tin(100) on an anatase-structured titanium dioxide (001) substrate by r²SCAN+rVV10 with HSE06 band edges → n-type Schottky barrier height 0.03 eV
Pm-3m nickel monoaluminide (110)/F-43m titanium cobalt antimonide (110) by r²SCAN+rVV10 with HSE06 band edges (remark: this method failed a lab check: a barrier's change between two metals on one substrate) → n-type Schottky barrier height 0.36 eV, p-type Schottky barrier height 1.04 eV
monolayer h-BN/CuZn(110) interface by r²SCAN+rVV10 with HSE06 band edges → n-type Schottky barrier height 3.199 eV, p-type Schottky barrier height 2.422 eV
gold(111) on a Ti-terminated lead titanate (100) substrate by r²SCAN+rVV10 with HSE06 band edges → n-type Schottky barrier height 1.53 eV